Computed values

Crystal; Space group; System; Functional; Remark; Result
adsorbate-free β-Si3N4(0001); -; "surface N atom (bonded to 2 Si, and to Al of the adsorbate; 0.3 Å below the adsorbate-free surface's top heavy atom) beside intact adsorbed AlMe2Cl, coverage 0.67 per nm²"; r2SCAN on r2SCAN+rVV10 geometries; "the surface is metastable, as it has a lower form; at best metastable, as a reacted form is lower"; "N Bader charge (ground state) -2.31 e; final-state Bader charge of N, including the core-hole charge -1.72 e"
AlN; -; C replacing Al, charge -1, atom: N with 1 C at 1.59 Å and 3 Al at 1.91 to 1.93 Å, 1.6 Å from the defect; DFT-r2SCAN; -; "net Bader charge on N in the ground state -1.92 e; Bader charge difference Δq of N (defective minus pristine crystal) 0.48 e"
Si; Fd-3m; N replacing Si at the coherent twin interface with (111) twin plane, charge +1; r2SCAN (VASP); -; "QTAIM charge of N in the site adjacent to the fault plane -2.1 e; minimum N–Si separation for the site nearest the fault plane 2.024 Å; N off-site displacement (site nearest the fault plane) 0.02 Å; nitrogen Bader net charge away from the fault (bulk-like site) -2.1 e; distance from N to its nearest Si neighbor in the bulk-like region far from the fault 2.021 Å; off-center displacement of N far from the fault 0.00 Å"
additional N atom in a-Ta2N; -; in one cell, at the most stable site, with nearby atoms Ta 2.14, Ta 2.14, Ta 2.15, Ta 2.19, Ta 2.20, Ta 2.48 Å away; DFT-r2SCAN; a learned potential made the glass; "Bader atomic charge q(N) -1.70 e; N partial volume (approx.) 3.2 Å3; maximum host-atom displacement (N atom) 0.22 Å"
alpha-quartz SiO2; P3_221; pair made of N replacing O and an O monovacancy, charge -1, atom: N with 2 Si at 1.62 Å, part of the defect; DFT-r2SCAN; -; net Bader charge on N in the ground state -2.22 e
a-HfO2 with OH coverage of 6.7 nm⁻²; -; N atom (bonded to 2 C and Zr, and to Hf of the surface) of intact adsorbed Zr(NMe2)4, coverage 0.84 per nm²; r2SCAN on r2SCAN+rVV10 geometries; "one small patch, and a learned potential made the glass; at best metastable, as a reacted form is lower; a bond of the surface opens"; "N Bader charge (ground state) -1.28 e; final-state Bader charge of N, including the core-hole charge -1.22 e; gain in QTAIM electron population of the adsorbate due to the core hole (exaggerates the charge transfer) 0.16"
clean Ru(0001) surface; -; "N atom (in C5H16NSi2; bonded to H and 2 Si, and to Ru of the surface) of reacted SiMe3(NHSiMe3) (split into C5H16NSi2 (on Ru) and CH3 (on Ru)), coverage 0.99 per nm²"; r2SCAN on r2SCAN+rVV10 geometries; other products may be lower; "N Bader charge (ground state) -1.84 e; final-state Bader charge of N, including the core-hole charge -1.57 e; gain in QTAIM electron population of the adsorbate due to the core hole (exaggerates the charge transfer) 0.65"
Si2N2O; Cmc21; Sb on Si's site, charge -1, atom: N with 2 Si at 1.68 to 1.70 Å and 1 Sb at 2.07 Å, 2.1 Å from the defect; DFT-r2SCAN; -; "net Bader charge on N in the ground state -2.11 e; Bader charge difference Δq of N (defective minus pristine crystal) 0.20 e"
clean (100) surface of germanium with p(2×2) ordering of buckled dimers; -; N atom (bonded to 2 C, and to Ge of the surface) of intact adsorbed pyridine, coverage 0.78 per nm²; r2SCAN on r2SCAN+rVV10 geometries; -; N Bader charge (ground state) -1.37 e
clean MgO(100) slab; -; "N atom (bonded to 2 H and N, and to Mg of the surface; one of 2 alike) of intact adsorbed N2H4, coverage 0.71 per nm²"; r2SCAN on r2SCAN+rVV10 geometries; -; "N Bader charge (ground state) -0.87 e; final-state Bader charge of N, including the core-hole charge -0.97 e; gain in QTAIM electron population of the adsorbate due to the core hole (exaggerates the charge transfer) 0.16"
GaN; -; pair made of Al replacing Ga and O replacing N, charge +1; DFT-r2SCAN; -; "Bader charge on a single N atom at 2.3 Å from the defect centre -1.81 e; average net Bader charge of 2 nitrogen atoms at a distance of 2.4 Å from the defect centre -1.82 e; average net Bader charge of 3 gallium atoms at a distance of 2.6 Å from the defect centre 1.64 e; Bader charge on a single N atom at 3.0 Å from the defect centre -1.61 e; average net Bader charge of 2 gallium atoms at a distance of 3.3 Å from the defect centre 1.62 e; Bader charge on a single N atom at 3.3 Å from the defect centre -1.61 e"
bare TiN(100); -; "surface N atom (bonded to 5 Ti, and to In of the adsorbate; level with the adsorbate-free surface's top heavy atom) beside intact adsorbed InMe3, coverage 0.86 per nm²"; r2SCAN on r2SCAN+rVV10 geometries; -; "N Bader charge (ground state) -1.80 e; final-state Bader charge of N, including the core-hole charge -1.50 e"
α-Al2O3; -; pair made of Cl replacing O and N replacing O, charge 0, atom: N with 4 Al at 1.83 to 1.92 Å, part of the defect; DFT-r2SCAN; -; net Bader charge on N in the ground state -2.30 e
clean Mo(110) surface; -; "N atom (in C8H24N4Ta; bonded to 2 C and Ta, and to Mo of the surface; one of 3 alike) of the adsorbed product of the step Ta(NMe2)5 → Ta(NMe2)4* + NMe2*, coverage 0.89 per nm²"; r2SCAN on r2SCAN+rVV10 geometries; the product may have lower forms; "N Bader charge (ground state) -1.27 e; final-state Bader charge of N, including the core-hole charge -1.21 e; gain in QTAIM electron population of the adsorbate due to the core hole (exaggerates the charge transfer) 0.73; max–min spread in initial-state N 1s chemical shifts among like atoms 0.08 eV"
Co; P63/mmc; N trapped at a vacancy, ferromagnetic, N next to 5 Co; RPBE; -; "q_Bader(N) -1.02 e; volume of the N atom's Bader basin 8.7 Å3; N magnetic moment 0.03 μB; change in total magnetic moment relative to the perfect crystal -3.1 μB"
adsorbate-free β-Mo2N(001); -; "surface N atom (bonded to 5 Mo; level with the surface's top heavy atom; one of 8 alike)"; r2SCAN on r2SCAN+rVV10 geometries; -; "N Bader charge (ground state) -1.50 e; final-state Bader charge of N, including the core-hole charge -1.32 e"
TiSi2; Fddd; interstitial N (N_{i}) diffusion, at the highest saddle for diffusion in three dimensions, N next to 2 Si and 2 Ti; DFT-r2SCAN; -; "q_Bader(N) -1.84 e; volume of the N atom's Bader basin 10.9 Å3"
(2×2) phase of fcc-site O on Ir(111) at 1/4 ML coverage; -; "N atom (bonded to 2 C and Ta; N-C 1.40 to 1.46 Å, N-Ta 2.07 Å; one of 3 alike) of intact adsorbed Ta(NMe2)5, coverage 0.98 per nm²"; r2SCAN on r2SCAN+rVV10 geometries; at best metastable, as a reacted form is lower; "N Bader charge (ground state) -1.26 e; final-state Bader charge of N, including the core-hole charge -1.21 e; gain in QTAIM electron population of the adsorbate due to the core hole (exaggerates the charge transfer) 0.57; max–min spread in initial-state N 1s chemical shifts among like atoms 0.16 eV"